## Si dangling bond (backed by three O) with added H near the interface of SiO2 on Si(001) under 1.5% biaxial tension, 3.6 Å into the amorphous SiO2 from interface 2
HSE06 results
remark: one site in one model; a lower structure may be missing; this method missed its lab check
E_bind(H) referenced to H interstitial 5.2 Å deep in a-SiO2, EF = EV of Si, positive for binding: 2.49 eV
E_bind(H) referenced to H interstitial 5.2 Å deep in a-SiO2, EF = (EV + EC)/2 of Si, positive for binding: 2.93 eV
energy gained by binding H, relative to interstitial H 5.2 Å into a-SiO2, for EF at the Si conduction-band edge: 3.36 eV